SnGePb4 [P3m1]
functional: PBEsol
C33: 59.22 GPa
C44: 10.53 GPa
νH: 0.348
polycrystalline longitudinal sound velocity: 2.568 km s⁻¹
polycrystalline transverse sound velocity: 1.239 km s⁻¹
Debye temperature from elastic constants: 124.6 K

RbIn4I5 [I4/m]
functional: PBE0+SOC
C33: 30.99 GPa
C44: 2.30 GPa
νH: 0.324

ZrAuCu4 [P6/mmm]
functional: PBEsol
C33: 191.2 GPa
C44: 46.82 GPa
νH: 0.349
polycrystalline longitudinal sound velocity: 4.579 km s⁻¹
polycrystalline transverse sound velocity: 2.205 km s⁻¹
Debye temperature from elastic constants: 304.6 K

LiCd2InTe4 [I-42m]
functional: N12
C33: 43.17 GPa
C44: 18.12 GPa
νH: 0.315
polycrystalline longitudinal sound velocity: 3.026 km s⁻¹
polycrystalline transverse sound velocity: 1.573 km s⁻¹
Debye temperature from elastic constants: 162.2 K